cubic Ru2CaBaO6 (space group Fm-3m, cubic) by PBE (remark: doubtful: the cell and its end members may not have kept one structure) -> excess enthalpy over a mechanical mixture of Pm-3m BaRuO<sub>3</sub> and Pm-3m CaRuO<sub>3</sub> 13.47 meV atom⁻¹